* α-cristobalite SiO₂(101) surface with 4.9 single silanol groups per nm², band of the rock of CH3 bonded to Si (mixed with the antisymmetric Si-C stretch of CH3 bonded to Si; the 2nd highest in wavenumber of 3 such; 2 modes per cell) at the reacting site before the step O-SiMe3* + [AlMe2(OiPr)]2 → O-Al2Me3(OiPr)2* + SiMe4 (earlier: SiMe3(NMe2) binds at O-H and loses NMe2 as HNMe2), 1.6 nm² per periodic cell: PBEsol (remark: not checked against measurements; rough, from few k-points) IR intensity per cell summed over both in-plane directions 82 km/mol